Calculated properties

When a neutral Cu interstitial in Y3NiCu2Al3 [P31m] (27-atom cell) is calculated with HISS, the density of electronic states g(E) within roughly 0.4 eV on either side of the Fermi level is 0.457 states/eV per atom.
We ran HSEsol on HfTiNi2Ge4 [P4mm] and found that its density of electronic states g(E) within roughly 0.4 eV on either side of the Fermi level is 0.479 states/eV per atom.
We ran DFT (LDA) on BaPd2Bi3 [R-3m] and found that its density of electronic states g(E) within roughly 0.4 eV on either side of the Fermi level is 0.408 states/eV per atom.
When Mn3Fe4 [R3m] is calculated with DFT-PBEsol (remark: not the ground state; doubtful: the cells may be in different spin or electronic states, so their differences needn't come from the stated change), the density of electronic states g(E) within roughly 0.4 eV on either side of the Fermi level is 1.506 states/eV per atom.
We ran DFT-r2SCAN on Sc12Ir2Te3Se [P-6] and found that its density of electronic states g(E) within roughly 0.4 eV on either side of the Fermi level is 0.959 states/eV per atom and its alloy formation enthalpy from the P-62m parent compounds Sc6IrTe2 and Sc6IrSe2 is 6.018 meV/atom.
When Pb substituting for Nb in rock-salt NbC [Fm-3m] (1 in 16) is calculated with DFT (LDA), the density of electronic states g(E) within roughly 0.4 eV on either side of the Fermi level is 0.375 states/eV per atom.
When Ni_Fe in FeIr3 [Pm-3m] (substitution level 1/8) is calculated with DFT-PBEsol (remark: doubtful), the density of electronic states g(E) within roughly 0.4 eV on either side of the Fermi level is 1.165 states/eV per atom, the spin polarization near the Fermi level is 10.58 %, the total magnetic moment per cell is 6.494 Bohr magnetons and the maximum local spin moment is 2.428 Bohr magnetons.
We ran DFT-PBEsol on AuAgSb [F-43m] and found that its density of electronic states g(E) within roughly 0.4 eV on either side of the Fermi level is 0.320 states/eV per atom.
We ran r2SCAN+SOC on Ru substituting for Pt in fluorite-type PtSn2 [Fm-3m] (1 in 8) (remark: doubtful) and found that its density of electronic states g(E) within roughly 0.4 eV on either side of the Fermi level is 0.282 states/eV per atom.
We ran DFT-r2SCAN on Sr2Cu7AgAs4 [C2/m] (dopants close together) and found that its density of electronic states g(E) within roughly 0.4 eV on either side of the Fermi level is 0.223 states/eV per atom and its pairwise interaction energy ΔE_int (positive = repulsive) is 0.019 eV.
When La4SbSe2S [Imma] is calculated with DFT-PBEsol, the density of electronic states g(E) within roughly 0.4 eV on either side of the Fermi level is 0.528 states/eV per atom.
We ran DFT-PBEsol on Ti2AgAl3 [P3m1] and found that its density of electronic states g(E) within roughly 0.4 eV on either side of the Fermi level is 0.706 states/eV per atom.
We ran DFT-PBEsol on neutral V_Zn (site 2 of 4) in IrCuZn6 [Pmm2] (32-atom supercell) and found that its density of electronic states g(E) within roughly 0.4 eV on either side of the Fermi level is 0.305 states/eV per atom.
We ran DFT-PBEsol on TiNbO4 [Pmma] and found that its density of electronic states g(E) within roughly 0.4 eV on either side of the Fermi level is 0.547 states/eV per atom, its spin polarization near the Fermi level is 15.74 % and its maximum local spin moment is 0.139 Bohr magnetons.
When Hf3ScZn2Al6 [R3m] is calculated with DFT-r2SCAN, the density of electronic states g(E) within roughly 0.4 eV on either side of the Fermi level is 0.495 states/eV per atom and the alloy formation enthalpy from the R-3m parent compounds Sc2ZnAl3 and Hf2ZnAl3 is 13.07 meV/atom.
When a neutral In-on-Ag antisite in AgCuIn4 [Cccm] (36-atom cell) is calculated with r2SCAN+SOC, the density of electronic states g(E) within roughly 0.4 eV on either side of the Fermi level is 0.348 states/eV per atom.
We ran DFT-r2SCAN on neutral V_Zn (site 2 of 4) in Hf3CuZn8 [Cm] (36-atom supercell) and found that its density of electronic states g(E) within roughly 0.4 eV on either side of the Fermi level is 0.610 states/eV per atom.
When SrLaRu2Ge2 [P4mm] is calculated with DFT-PBEsol, the density of electronic states g(E) within roughly 0.4 eV on either side of the Fermi level is 0.657 states/eV per atom.
We ran DFT-HSE06 on Hf4Co2Ni2Si5Ge3 [Cm] and found that its density of electronic states g(E) within roughly 0.4 eV on either side of the Fermi level is 0.272 states/eV per atom and its alloy formation enthalpy from the Pm parent compounds Hf2CoNiSi4 and Hf2CoNiGe4 is 8.081 meV/atom.
When TiV3N [P4/mmm] is calculated with DFT-HSE06, the density of electronic states g(E) within roughly 0.4 eV on either side of the Fermi level is 0.518 states/eV per atom.
We ran HISS on neutral S_Te (next to 2 Nb and 1 W) in a sheet of NbWS2Te2 (36-atom supercell) and found that its density of electronic states g(E) within roughly 0.4 eV on either side of the Fermi level is 0.269 states/eV per atom.
We ran rVV10 on Sn5Te7 [P-3m1] and found that its density of electronic states g(E) within roughly 0.4 eV on either side of the Fermi level is 0.601 states/eV per atom, its c11 is 47.59 GPa, its c12 is 34.06 GPa, its c13 is 33.65 GPa, its c33 is 40.70 GPa and its c44 is 0.93 GPa.
We ran DFT-r2SCAN on neutral Nb_Y in Y2TiNbGe2 [P-4m2] (24-atom supercell) and found that its density of electronic states g(E) within roughly 0.4 eV on either side of the Fermi level is 0.714 states/eV per atom.
When Zn_Ga in NiGaF6 [R-3] (substitution level 1/4) is calculated with DFT-PBEsol, the density of electronic states g(E) within roughly 0.4 eV on either side of the Fermi level is 0.254 states/eV per atom, the spin polarization near the Fermi level is 79.56 %, the total magnetic moment per cell is 3 Bohr magnetons and the maximum local spin moment is 0.771 Bohr magnetons.
When Ga substituting for Cu in CoPtPdCu [P4mm] (1 in 8) is calculated with DFT-r2SCAN, the density of electronic states g(E) within roughly 0.4 eV on either side of the Fermi level is 0.667 states/eV per atom, the spin polarization near the Fermi level is -52.80 %, the total magnetic moment per cell is 20.61 Bohr magnetons and the maximum local spin moment is 2.224 Bohr magnetons.
We ran DFT-r2SCAN on neutral Pt_Fe (site 2 of 2) in Fe2Pt [Pnma] (24-atom supercell) and found that its density of electronic states g(E) within roughly 0.4 eV on either side of the Fermi level is 0.624 states/eV per atom, its spin polarization near the Fermi level is -60.00 %, its total magnetic moment per cell is 48.55 Bohr magnetons and its maximum local spin moment is 3.207 Bohr magnetons.
We ran DFT-PBEsol on neutral Zn_Au in Zr2AuZn [P4/mmm] (32-atom supercell) and found that its density of electronic states g(E) within roughly 0.4 eV on either side of the Fermi level is 0.940 states/eV per atom.
When the (10-11) surface plane of Pt (platinum) [P6_3/mmc] (8.6 Å thin film) is calculated with r2SCAN+SOC, the density of electronic states g(E) within roughly 0.4 eV on either side of the Fermi level is 1.239 states/eV per atom.
When Ir_Si in L12 trinickel silicide (substitution level 1/8) is calculated with optB88-vdW, the density of electronic states g(E) within roughly 0.4 eV on either side of the Fermi level is 0.890 states/eV per atom.
When Mg_Al (site 1 of 2) in D022 tantalum trialuminide (substitution level 1/27) is calculated with DFT-PBEsol, the density of electronic states g(E) within roughly 0.4 eV on either side of the Fermi level is 0.206 states/eV per atom.
When Pd8SnPb3 [Pm] is calculated with WC, the density of electronic states g(E) within roughly 0.4 eV on either side of the Fermi level is 0.406 states/eV per atom.
When Li substituting for Sn in α-Sn [Fd-3m] (1 in 32) is calculated with HSE12, the density of electronic states g(E) within roughly 0.4 eV on either side of the Fermi level is 0.238 states/eV per atom.